Crystal; Symmetry; observed; Functional; ΔHf [eV per atom]
La1 Li1 Sb2; P4/nmm; -; r2SCAN meta-GGA; -1.06
pyrite IrS2; -; IrS2 (Pnma): formation enthalpy -33 kcal/mol (298 K); r2SCAN meta-GGA; -0.40
ZnGa2GeN4; I-42m; -; r2SCAN meta-GGA; -0.49
Au2 Bi1 Tl1; Amm2; -; r2SCAN meta-GGA; -0.02
Na1 O3 U1; Pnma; formation enthalpy -3.1043 eV/atom (298.15 K, solution calorimetry); r2SCAN meta-GGA; -3.14
Bi1 O6 Rb1 Ti2; R3; -; GGA-PBEsol; -2.44
C4 F6 Hg1; P-1; -; r2SCAN+D4; -0.87
ordered In0.75Al0.25Se; R3m; -; r2SCAN+rVV10; -0.69
Ba1 N6; R-3m; Ba1 N6 (P21/m): formation enthalpy -22.3 kJ/mol, or -0.033 eV/atom (298.15 K); r2SCAN meta-GGA; -0.17
Bi1 In1 Se2 Te1; R3m; -; r2SCAN meta-GGA; -0.45
NASICON NaZr2(PO4)3; -; -; r2SCAN+rVV10; -2.97
TiO(OH)2; Ima2; -; r2SCAN+D4; -2.16